Simulation summary

Sc$_2$BiSbTe$_6$ (Pm), nanosheet, number of layers: 1 by SevenNet-0+D3(BJ) (machine-learned potential) => energy of cleavage 0.45 J/m²
Ga$_3$Al$_5$As$_6$Sb$_2$ (Cm), point defect Te$_{\mathrm{Sb}}$ (next to 3 Al and 1 Ga), 1/6 substitution by WC => calculated gap between the highest occupied and lowest unoccupied levels 0.000 eV